Task: estimate the the study of doping limits (r2SCAN, against HSE06's band edges) result for orthorhombic RbAg2BS3 (Pmmn).
Answer: n-type doping limit below the conduction-band bottom 0.86 eV